First-principles data

monoclinic Ge$_{2}$BiSb$_{3}$Te$_{8}$ [Cm]; SCAN+rVV10 (remark: doubtful: it includes the strain energy of another functional's geometry); ΔH$_{mix}$ relative to GeSb$_{2}$Te$_{4}$ (R3m) and GeBi$_{2}$Te$_{4}$ (R3m) 1.327 meV per atom